DFT results

Calculations on CN2NbTi2 in Imm2 with r²SCAN yield an electron-phonon coupling parameter of 0.727 and an electron mean free path λ (300 K) of 3.816 nm.